DFT results

carbon at an interstitial site near the interface of nitrided SiO2 with the polar basal faces of 4H-SiC, 1.8 Å into the amorphous SiO2 from interface 1, the Si face, (0001), of 4H-SiC against nitrided SiO2, bonded to 1 C + 1 H at charge +2, bonded to 1 C + 2 Si at charge -2 | TASK (remark: one site in one model; the defect moves or rebonds away from this site; not converged with the cell's size; the same calculation in HSE06 missed its lab check) | effective U for charge state -1 -0.11 eV